{"formula": "monoclinic dibismuth tetroxide (BiO2)", "sg": "C2/c", "xc": "r2SCAN+rVV10", "net spin moment [μ_B/atom]": 0.00}
{"formula": "rhombohedral FeSr4O6", "sg": "R-3c", "xc": "HSE06 hybrid DFT", "calculated minimum vertical gap between the valence and conduction bands [eV]": 2.84}
{"formula": "Lu3BO6", "sg": "Cmc21", "xc": "r2SCAN meta-GGA", "r2SCAN Boltzmann-transport lattice thermal conductivity κl along the best-conducting direction at 300 K [W/m-K]": 7.85}
{"formula": "orthorhombic Na2GeP2", "sg": "Ibam", "xc": "r2SCAN+rVV10", "modulus of rigidity (G) [GPa]": 12, "Young's modulus [GPa]": 32}